## PaOsSn [P-62m]
DFT (r2SCAN) results
Re ε_r at 633 nm wavelength: 18
ε″(633 nm): 23